[GGA-PBE] InAlSe3 [#161], neutral V_Al center, 30 atoms/cell: calculated widest gap near the Fermi level = 0.279 eV, calculated gap between filled and empty levels = 0.000 eV
[GGA-PBEsol] Sn4Ge3(0 0 1) [#12], 12.3 Å thick layer: density of states within about 0.2 eV of the Fermi level = 0.421 states/eV per atom
[GGA-PBE] Cd2GeSiO6 [#146]: electron effective mass = 0.22 electron masses
[GGA-PBEsol] ScInN2 [#12]: shortest distance between two atoms = 2.189 Å
[LDA] alpha-NaFeO2-type SrHfN2(11-20) [#166], 6.6 Å thick layer: ionization energy = 2.97 eV
[GGA-PBEsol] Hf2CoAuSn2 [#160], neutral V_Hf center (10-fold site), 24-atom host supercell, chemical potentials taken from the elemental phases: formation energy = 4.16 eV
[GGA-PBE] Nb2CN [C2/m]: volume = 11.1 Å³ per atom
[PET-OMat-S+D3(BJ) (machine-learned potential)] Ga2In3As5 [R3m], (11-20) surface, 4.2 Å film: surface energy = 0.58 J/m²
[GGA-PBEsol] In3AlGaP5 [Cm], (010) surface, 4.0 Å film: surface energy = 0.63 J/m²
[r²SCAN] GaAl4AsSb4(0 1 0) [#1], 8.7 Å thick layer: calculated smallest direct gap = 1.100 eV
[LDA] rock-salt HfC [#225], Mn_Hf center, 1 of 16 replaced (remark: doubtful: it includes the strain energy of another functional's geometry): substitution energy = 4.20 eV
[vdW-DF-cx] Ni3Sn2Sb2(0 0 1) [#12], 15.3 Å thick layer: calculated band gap = 0.00 eV
[HSE06@PBE] Si2GeN4 [P21/m], (010) surface, 7.4 Å film: calculated band gap = 2.34 eV
[SevenNet-0 (machine-learned potential)] BiSbS2I2 [#31], atomically thin sheet, 1L (remark: doubtful: it includes the strain energy of another functional's geometry): formation energy = -0.43 eV per atom
[MACE-MPA-0 (machine-learned potential)] Al4P2AsSb [#1], neutral V_P center (site 2 of 2), 32-atom host supercell, chemical potentials taken from the elemental phases: formation energy = 3.39 eV
[GGA-PBE] ZnSiBi2(11-20) [#160], 9.0 Å thick layer: surface energy = 0.30 J/m²
[LDA] CuCr2Se4 [#227], neutral V_Cu center, 28-atom host supercell, chemical potentials taken from the elemental phases: formation energy = 0.59 eV
[GGA-PBE] In2AlAs3 [#8], neutral Cu_i center, 30 atoms/cell: largest shift of a host atom = 0.126 Å
[GGA-PBE] Hf2S3O [#4]: volume = 19.2 Å³ per atom
[revPBE+D3(BJ)] CaBi2(0 0 1) [#63], 4.5 Å thick layer: work function = 3.56 eV
[r²SCAN] Zr2CS MAX phase [#194], neutral V_Zr center, 32-atom host supercell, chemical potentials taken from the elemental phases: formation energy = 4.56 eV
[MACE-MPA-0 (machine-learned potential)] Fe4CoNi3 [#65], neutral V_Ni center (next to 2 Co, 8 Fe and 2 Ni), 32-atom host supercell, chemical potentials taken from the elemental phases: formation energy = 1.98 eV
[PET-OMat-S (machine-learned potential)] In4GaAs2Sb3 [#8], neutral In_As center (site 2 of 2), 30-atom host supercell, chemical potentials taken from the elemental phases: formation energy = 1.55 eV
[GGA-PBE] BaCdAsF [#129], Cu_Cd center, 1 of 8 replaced: substitution energy = 0.87 eV
[rev-vdW-DF2] W2SeTe3 [#6], Bi_Te center (site 1 of 6), 1 of 12 replaced: density of states within about 0.4 eV of the Fermi level = 0.328 states/eV per atom
[r²SCAN] CrSi [P213], (001) surface, 4.5 Å film: work function = 4.64 eV; vs expt.: CrSi (P213): work function = 3.47 eV (298 K)
[revPBE] PdNiGeSi [#26], Pt_Ni center, 1 of 8 replaced: density of states within about 0.4 eV of the Fermi level = 0.286 states/eV per atom
[LDA] B2NP(11-20) [#160], 5.8 Å thick layer: ionization energy = 5.51 eV
[AM05] Li4TiO4 [#63], Sc_Ti center, 1 of 4 replaced: net spin moment of the cell = 1 μB, largest spin moment on one atom = 0.186 μB
[r²SCAN] TaP(1 1 0) [#109], 5.9 Å thick layer (remark: doubtful: it includes the strain energy of another functional's geometry): surface energy = 2.38 J/m²
[GGA-PBEsol] In3PAs2(11-20) [#156], 6.4 Å thick layer: mean distance to the nearest neighbour = 2.581 Å, distance between the film's outermost nuclei = 4.841 Å, shortest distance between two atoms = 2.515 Å
[GGA-PBEsol] AlBN2(0 1 0) [#26], 5.0 Å thick layer: calculated band gap = 1.93 eV